First-principles data

[transition-state theory on rev-vdW-DF2//r2SCAN+rVV10] bare platinum(111), reaction Hf(NMe2)4 → C8H23HfN4* + H* (by C-H scission; Hf(NMe2)4 = tetrakis(dimethylamido)hafnium) at a full inhibitor layer of trimethoxy(propyl)silane (bound by Si(nPr)(OMe)3 → SiC6H15O3* + ½ H2; 1.8 per nm²), less one molecule per cell,, 1.67 nm² supercell, gas pressure 10 Pa (remark: not checked against measurements; assumes that the H is carried off; with estimated vibrations): log10 of the net rate per site in s⁻¹, ignoring competing reactions (150 °C) = 3.2, log10 of the net rate per site in s⁻¹, ignoring competing reactions (250 °C) = 4.0, log10 of the net rate per site in s⁻¹, ignoring competing reactions (350 °C) = 4.0
[PBE0-D3(BJ)//ωB97X-D3(BJ)] the gas-phase dissociation AsH2(tBu) → AsH(tBu) + H (remark: not checked against measurements): bond dissociation energy at 0 K = 3.01 eV
[harmonic transition-state theory on optB88-vdW//rev-vdW-DF2] the reaction Al(CH3CH(CH2)CH3)F2* → Al(CH3CH(CH2)CH3)F* + F* on Al-terminated RuAl(100) (remark: the same calculation in rev-vdW-DF2 missed its lab check on barriers): log10 of the forward rate constant in s⁻¹ (200 °C) = 2.2, log10 of the forward rate constant in s⁻¹ (300 °C) = 4.1, log10 of the forward rate constant in s⁻¹ (400 °C) = 5.4, log10 of the backward rate constant in s⁻¹ (300 °C, per site at unit coverages) = 10.5, log10 of the reaction probability per collision from the gas (300 °C) = 0.0
[r2SCAN+rVV10] wurtzite AlN with Mg on 16.7% of the cation sites and Ta on 8.33% of the cation sites, (0001) film at -1% biaxial strain, one quasi-random Al36Mg8Ta4N48 cell, single domain (remark: this method missed its lab check): piezoelectric constant d33,f of a clamped film (along its normal) = 5.02 pm/V
[r2SCAN] amorphous In-Zn oxide (In:Zn = 1:5), Zn atom (bonded to 4 O; 2.74 Å from the defect) at interstitial H (charge +1; as a hydroxyl; nearest metals Zn at 2.4 Å, Zn at 2.4 Å, Zn at 2.6 Å, Zn at 2.7 Å and Zn at 2.7 Å) (remark: such values missed their lab check; a learned potential made the glass): quadrupole coupling C_Q of ⁶⁷Zn = 28.2 MHz, field-gradient asymmetry η = 0.71
[r2SCAN ΔSCF] amorphous HfO2 and amorphous SiO2 between TiN(001) electrodes with 1.7 more O per nm², Hf atom (bonded to 5 O at 2.02 to 2.19 Å, 1 F at 2.14 Å and 1 N at 2.19 Å; bonded to the added F; 2.2 Å into the amorphous HfO2 from the electrode's outer plane) at interstitial F (1.8 Å into the amorphous HfO2 from the electrode's outer plane) in a stack (remark: atoms' shifts narrowly missed their lab check; one small model of the interface; includes a wider rearrangement of the stack; without the defect, a final state screened by an electron from the metal, up to 1 eV under the poorly screened one; a final state screened by an electron from the metal, up to 1 eV under the poorly screened one; the frozen core made Hf's shifts 21% too large in test molecules): core-level Hf 4f binding-energy shift (relative to the same atom without the defect) = 0.46 eV
[HSE06 on r2SCAN geometries] amorphous InGaZnO4 (cooled at 270 K/ps), H atom (of a hydroxyl; nearest O at 0.982 and 1.72 Å; its O has Ga at 1.96 Å (which has 5 O), Ga at 1.99 Å (5 O)) at interstitial H (charge -1; as a hydroxyl; nearest metals Ga at 2.6 Å, Zn at 2.6 Å, Ga at 2.7 Å, Zn at 2.7 Å and In at 3.0 Å) (remark: such values missed their lab check, which had only other elements; a learned potential made the glass; it may ionize in a larger cell; metals trap two of the electrons, and in HSE06 such forms are almost never as stable as charge +1; includes a lasting rearrangement of the glass): quadrupole coupling C_Q of ²H = 0.238 MHz, field-gradient asymmetry η = 0.01
[harmonic transition-state theory on optB88-vdW//rev-vdW-DF2] NHNH* → NHN* + H* on Rh(111) (remark: the same calculation in rev-vdW-DF2 missed its lab check on barriers): log10 of the forward rate constant in s⁻¹ (200 °C) = 5.5, log10 of the forward rate constant in s⁻¹ (300 °C) = 6.8, log10 of the forward rate constant in s⁻¹ (400 °C) = 7.8, log10 of the backward rate constant in s⁻¹ (300 °C, per site at unit coverages) = 4.0, log10 of the reaction probability per collision from the gas (300 °C) = 0.0
[r2SCAN on r2SCAN+rVV10 geometries] (2×2)-O_hcp/Ru(0001) at θ_O = 0.25, surface Ru atom (bonded to O and 9 Ru, and to Cl of the adsorbate; 1.1 Å below the adsorbate-free surface's top heavy atom; one of 2 alike) beside reacted WOCl4 (split into Cl3OW (on O and Ru) and Cl (on Ru)), θ = 0.99 nm⁻² (remark: other products may be lower): Bader charge of Ru (ground state) = 0.31 e, Bader charge of Ru (with the core hole, counting its charge) = -0.01 e, range of the initial-state Ru 3d5/2 shifts over the like atoms (highest less lowest) = 0.05 eV
[LDA + Landauer transport] Mn at the Σ11 (113)[1-10] symmetric tilt grain boundary in fcc Cu, on Cu sites, solute coverage 1.18 atoms/nm² (remark: the same calculation in r2SCAN missed its lab check on pure metals' clean boundaries; what a magnetic solute adds depends strongly on the functional; may not be converged): specific resistance of one spin channel alone (spin up) = 0.140 fΩ m², specific resistance of one spin channel alone (spin down) = 0.370 fΩ m²
[r2SCAN+rVV10] TiO2 in the rutile structure with Al on 1 of the Ti sites and H on 1 of the interstitial sites in 8 formula units, coherent epitaxial (101) film on MoO2, most stable of the arrangements tested, P1 structure (remark: not checked against measurements; for one orientation of the dopants): strain energy relative to the stress-free cell = 101.1 meV per formula unit, mean in-plane stress (positive if tensile) = 10.3 GPa, strain imposed on the film's plane through the basal lattice constant (positive if tensile) = 5.88 %, strain imposed on the film's plane through lattice constant c (positive if tensile) = -5.50 %
[HSE06-D3(BJ)//r2SCAN+rVV10] methylated amorphous SiO2 (a model of SiOCH), with 2.8 Si-CH3 and 1.4 OH per nm², butanal adsorbed, 1.45 nm² cell (remark: not checked against measurements; one patch of a glass that a learned potential made; the slab may have a lower form): molecular adsorption energy (negative if bound) = -0.90 eV
[PBEsol ΔSCF on r2SCAN+rVV10 geometries] OH/H-terminated Si(100)-(2×1) (one of each per dimer, all OH on the same side of the dimer row), Br atom (in HBr; bonded to H; accepting an H bond from O) of reacted HBr (split into Br (with no bond to the surface) and H (on O)), θ = 0.85 nm⁻² (remark: not checked against measurements; other products may be lower): core-level Br 3d5/2 binding-energy shift (relative to Br bonded to H in gaseous HBr) = -4.49 eV
[optB88-vdW//rev-vdW-DF2] NH3/Ir(111), supercell area of 1.03 nm²: mean adsorption energy per adsorbate (negative if bound) (1.0 per nm²) = -1.28 eV, mean adsorption energy per adsorbate (negative if bound) (1.9 per nm²) = -1.17 eV, mean adsorption energy per adsorbate (negative if bound) (2.9 per nm²) = -1.08 eV, mean adsorption energy per adsorbate (negative if bound) (3.9 per nm²) = -1.01 eV, mean adsorption energy per adsorbate (negative if bound) (4.8 per nm²) = -0.85 eV, mean adsorption energy per adsorbate (negative if bound) (5.8 per nm²) = -0.77 eV
[r2SCAN + harmonic transition-state theory] threefold-coordinated Si with a dangling bond and three Si neighbours near the interface of SiO2 with Si0.75Ge0.25(001) pseudomorphically strained to Si, 0.8 Å into the Si0.75Ge0.25 from interface 2, total charge 0, reaction: Si• + H2O → Si-OH + H (remark: one path at one site in one model; the bonds that change differ from those named; the released atom ends up bonded, not free; the reactants have a lower arrangement; only H's modes are counted; no tunnelling; not checked against measurements): kinetic isotope effect on the forward rate, hydrogen over deuterium (at 125 °C) = 6.1, kinetic isotope effect on the forward rate, hydrogen over deuterium (at 400 °C) = 3.0
[r2SCAN] cation-deficient rocksalt AlN with 12.5% Zr and 4.17% compensating vacancies on the cation sublattice, 0 GPa, Al40Zr6N48 quasirandom supercell, single configuration (remark: the same calculation in r2SCAN+rVV10 missed its lab check): energy relative to the wurtzite phase = 262.9 meV per formula unit